a-SiO$_{2}$ (4.1 OH/nm²), C atom (in a molecule with no bond to the surface; bonded to 3 H and Hf; C-Hf 2.27 Å) of intact adsorbed HfCp2Me2, coverage 0.69 per nm² / PBEsol ΔSCF on r2SCAN+rVV10 geometries (remark: not checked against measurements; one small patch, and a learned potential made the glass; the surface is metastable, as it has a lower form) / core-level C 1s binding-energy shift (relative to C bonded to 3 H and Hf in gaseous HfCp2Me2) 0.12 eV
0.5 ML O(3-fold hollow)/Mo(110)-(2×1), C atom (in C5H7O2; bonded to 3 H and C; one of 2 alike) of reacted acetylacetone (enol) (split into C5H7O2 (on Mo) and H (on Mo)), coverage 0.89 per nm² / PBEsol ΔSCF on r2SCAN+rVV10 geometries (remark: not checked against measurements; other products may be lower) / core-level C 1s binding-energy shift (relative to C bonded to 3 H and C in gaseous Hacac, 1.49 Å from its heavy neighbour, after adding the adsorbate-free surface's work function) -0.87 eV